First-principles data

formula & space group & theory & density of states within about 0.4 eV of the Fermi energy [states/eV per atom] & formation energy referenced to the Pm phases of Pt$_3$Pd$_2$Ni$_3$Si$_4$ and Ir$_3$Pd$_2$Ni$_3$Si$_4$ [meV/atom] \\
\hline
monoclinic IrPt$_2$Pd$_2$Ni$_3$Si$_4$ & Pm, no. 6 & GGA-PBE & 0.297 & -11.17 \\